[r2SCAN on r2SCAN+rVV10 geometries] a-HfO2 functionalized with OH at 6.7 groups/nm², C atom (bonded to 3 H and Al) of intact adsorbed AlMeCl2, adsorbed at a surface density of 0.84 × 10¹⁴ per cm² (remark: one small patch, and a learned potential made the glass; partly dissociated, with a bond stretched by over 18%): atoms-in-molecules (AIM) charge on C in the ground state = -0.69 e, QTAIM charge of C in the presence of the core hole, including the hole's charge = -1.36 e, ΔN_Bader of the adsorbate (core-hole state minus ground state, overestimates charge transfer) = 0.12